Simulation summary

low-density non-crystalline InGaZnO4 (mass density 4.75 g/cm³), O atom (neighbours Ga at 1.94 Å (which has 4 O), In at 2.10 Å (4 O), In at 2.11 Å (5 O); 3.02 Å from the defect) at an O vacancy (charge +1; the missing O was bonded to 3 In; nearest metals In at 1.8 Å, In at 2.0 Å, In at 2.2 Å, Zn at 3.2 Å and Zn at 3.4 Å) by LAK on r²SCAN geometries (remark: not checked against measurements; a learned potential made the glass; this form is never the stable one in HSE06) => ¹⁷O a_iso -69.4 MHz, ¹⁷O hyperfine tensor eigenvalue closest to zero -57.7 MHz, ¹⁷O hyperfine principal value (intermediate in magnitude) -58.2 MHz, largest-magnitude ¹⁷O A-tensor principal component -92.4 MHz
non-crystalline Ga2O3, O atom (neighbours Ga at 1.91 Å (which has 5 O), Ga at 1.93 Å (4 O), Ga at 1.94 Å (3 O); 2.9 Å from the defect) at an O vacancy holding one H (charge 0; as H on metal; the missing O was bonded to 3 Ga; nearest metals Ga at 1.7 Å, Ga at 2.0 Å, Ga at 2.2 Å, Ga at 3.0 Å and Ga at 3.4 Å) by HSE06 on r²SCAN geometries (remark: not checked against measurements; a learned potential made the glass; this form is never the stable one in HSE06) => ¹⁷O a_iso -104 MHz, ¹⁷O hyperfine tensor eigenvalue closest to zero -95.0 MHz, ¹⁷O hyperfine principal value (intermediate in magnitude) -95.0 MHz, largest-magnitude ¹⁷O A-tensor principal component -121 MHz